When the GaSe(0001) (P6$_{3}$/mmc)/cubic Rb$_{2}$S(111) heterojunction is calculated with r2SCAN+rVV10 with HSE06 band edges, the valence band step from Rb$_{2}$S to GaSe is -1.14 eV and the conduction band step from Rb$_{2}$S to GaSe is -2.31 eV. We ran r2SCAN+rVV10 on the fcc Au(100)/tetragonal HgCdTe$_{2}$(001) [zincblende (100)] interface (remark: this method failed a lab check: work of separation) and found that its work of separation (WoS) is 0.835 J m⁻².